Simulation summary

Co/Si-terminated CoSi2(110) with adsorbed CH3N(CH)CHCH by RPBE//rev-vdW-DF2 (remark: the same calculation in rev-vdW-DF2 missed its lab check) -> formation energy (gas-phase references: CH4, NH3, H2) 5.38 eV
Si2H6* → SiH3SiH2* + H* on Rh(111) with 1.3 hfac ligands per nm² preadsorbed, 1.57 nm² cell, hfac: hexafluoroacetylacetonate by harmonic transition-state theory on RPBE//rev-vdW-DF2 (remark: no saddle was found on the path; further bonds break past the saddle) -> log10 of the site-normalized backward rate constant in s⁻¹ at unit coverages, 300 °C -6.0, log10 of the probability of reaction per impinging gas molecule at 300 °C, provided the layer does not block it -3.4
quartz-type GeO2, hafnium-hydrogen pair (Hf_Ge–H_i), charge 0, spin 1/2, about C1 symmetry, nucleus: O with 2 Ge at 1.73 to 1.76 Å, 1.76 Å from the atom with the most spin by DD-PBE0 on HSE06 geometries (remark: this charge is never the stable one) -> ¹⁷O isotropic hyperfine coupling constant -31.0 MHz, axial component of the ¹⁷O hyperfine tensor, (A∥ − A_iso)/2 -9.05 MHz, eQV_zz/h at the ¹⁷O nucleus -7.54 MHz, spin-up minus spin-down electron count in the atom's Voronoi cell 0.051 electrons
InGaZnO4 (P2/m), vacancy-vacancy pair (Va_In–Va_O), ordered cation sublattice, sites In(6 O, d̄ = 2.19 Å) and O(3 In + 1 Zn, d̄ = 2.12 Å), M = 1 μB at q = +2 and 2 μB at q = +1, metastable state for q = +2 by HISS (remark: may be a broken-symmetry spin state; one charge is never the lowest (negative U); the carrier's state changes on the way, so the curve is extrapolated; from an extrapolated curve; such barriers missed their lab check, and real ones can be far lower) -> classical e⁻ capture barrier (CCD curve crossing, q_initial = +2) 0.83 eV
OsSi (Pm-3m), isolated 0.73 nm thick (100) slab, 5 atomic layers, symmetric Si termination by RPBE on rescaled r²SCAN geometries (remark: this method missed its lab check on elements' work functions) -> electron work function 4.95 eV
the gas-phase protolysis Pt(MeCp)(CH3)F2 + HF → Pt(MeCp)F3 + CH4 by transition-state theory with Eckart tunneling on ωB97M-V//ωB97X-D3(BJ) (remark: this method missed its lab check on rates) -> log10 of the bimolecular rate constant in cm³/(molecule·s) at 100 °C (high-pressure limit) -36.5, log10 of the bimolecular rate constant in cm³/(molecule·s) at 200 °C (high-pressure limit) -31.6, log10 of the bimolecular rate constant in cm³/(molecule·s) at 300 °C (high-pressure limit) -28.3, log10 of the bimolecular rate constant in cm³/(molecule·s) at 400 °C (high-pressure limit) -26.0
amorphous In-Ga-Zn oxide (In:Ga:Zn = 2:1:2), O atom (bonded to 2 In and 2 Zn at 2.03 to 2.13 Å), defect-free, quenched sample 6 by HSE06 on r²SCAN geometries (remark: such values missed their lab check; a learned potential made the glass; the sign means little, as η is near 1) -> ¹⁷O QCC (C_Q) -2.95 MHz
layered hexagonal phase of GaN containing magnesium at 8.33% and titanium at 8.33% of the cation sites, constrained to stay flat, epitaxially strained to the (0001) plane of the wurtzite phase at +2% biaxial strain, single Ga40Mg4Ti4N48 SQS by LDA (remark: not checked against measurements) -> unit-cell parameter a 3.243 angstrom, unit-cell dimension along the c axis 4.713 angstrom